Calculated properties

Formula	Symmetry	Case	Theory	Remark	Total magnetic moment per atom [μB/atom]
Fe2Co	P-3m1	-	HSE12s	-	2.64
wolframite-type MnMoO4	-	-2.25% biaxial strain in the (001) plane, other dimensions held	LC-ωPBE	-	0.83
CrMo4Ni	P3m1	-	vdW-DF2	-	0.12
VSnS2Se2	Pm	+4.5% biaxial strain in the (100) plane, other dimensions held	rev-vdW-DF2	-	0.09
WIr3Co2	C2/m	-1.5% uniaxial strain along [001]	PBEsol	doubtful	0.36
CsFeSb	P4/nmm	at 4 GPa	mBEEF	-	0.00
HfTiFe4	P-3m1	-	r²SCAN	doubtful: two programs disagree under PBEsol	1.19
ScVO3	Pnma	-	HSE06	-	0.40
Fe5Ni4Si3	Imm2	Imm2 order with 67% unlike pairs	N12	-	0.95
LaCeCu2Sn2	P-6m2	-	PBEsol	-	0.11
Sn2MnSe3S3	Cm	-	LDA	-	0.33
Ni5Au3	Cmmm	-	MS-B86bl	-	0.42
Rb2AgHoF6	I4/m	-	mBEEF	-	0.40
Zr6FeZn5	Immm	-	PBEsol	-	0.01
PrMnTiSn2	I-4m2	-	PBEsol+SOC	doubtful	0.80
Pt2MnGa	Fm-3m	on the lattice of Ni2MnGa	r²SCAN	-	1.03
MnCo2Ni	I-4m2	-	HSE06	-	2.04
Mg6RuS6O2	I4/mmm	-	PBEsol	-	0.13
ZrRuMnAl	F-43m	+1.6% uniaxial strain along [001], other dimensions held	LDA	-	0.47
Co2GaGe	Fm-3m	+2.25% uniaxial strain along [111]	WC	-	0.29
MnFe5Ga6	Immm	-	r²SCAN	not the ground state	1.33
KErO2	R-3m	+1.6% uniaxial strain along [0001]	PBEsol	-	0.75
MnFeS2	P-4m2	-	rev-vdW-DF2	doubtful	0.30
Rb3OsO4	I4/mmm	-	PBEsol	-	0.12
Mn3Co4Al	Cmmm	+0.75% biaxial strain in the (001) plane	PBEsol	-	1.50
MnAl	Pm-3m	-	LAK	-	1.71
NiMoO4	Cmcm	spins up-up-down-down	PBEsol	-	0.00
YRu2Li3	P6/mmm	-	rev-vdW-DF2	-	0.10
Mn3CuAl4	Pmmm	-	r²SCAN	-	0.98
Sr2CoPd3Al4	P-4m2	-	r²SCAN	-	0.14
FePt2Ga	I4/mmm	-2% uniaxial strain along [001]	r²SCAN	-	0.86
GdPd2In3	P6/mmm	-	mBEEF	-	1.23